{"formula": "CdTe", "case": "rhodium-on-cadmium substitution (Rh_Cd)", "xc": "r2SCAN+rVV10", "Bader charge of the Rh atom in charge state +2 [e]": 0.00, "Bader charge of the Rh atom in charge state 0 [e]": 0.12, "Bader charge of the Rh atom in charge state -1 [e]": -0.03}